Simulation summary

[DD-RSH-CAM] ordered Mg0.5Zn0.5O (Pmc21), W_{Mg} defect, alloy with an ordered atomic arrangement: shortest W–O separation, defect charge +4 = 1.75 Å, tungsten displacement from the lattice site in the +4 charge state = 0.06 Å, shortest W–O separation, defect charge +3 = 1.82 Å, tungsten displacement from the lattice site in the +3 charge state = 0.13 Å, shortest W–O separation, defect charge +2 = 1.91 Å, tungsten displacement from the lattice site in the +2 charge state = 0.32 Å